Calculated properties

Task: estimate the r²SCAN+rVV10 result for trigonal Ge2 In1 S5 Sc1 in P3m1.
Answer: Voigt–Reuss–Hill shear modulus 13.74 GPa, E<sub>Hill</sub> 36.13 GPa, elastic tensor component C<sub>11</sub> 91.13 GPa, elastic tensor component C<sub>12</sub> 44.41 GPa, elastic tensor component C<sub>13</sub> 18.93 GPa and elastic tensor component C<sub>33</sub> 24.29 GPa

Task: estimate the SevenNet-0 (machine-learned potential) result for monoclinic Hf2 Nb1 Si4 Ti1 in Pm.
Answer: Voigt–Reuss–Hill shear modulus 61.93 GPa and E<sub>Hill</sub> 164.0 GPa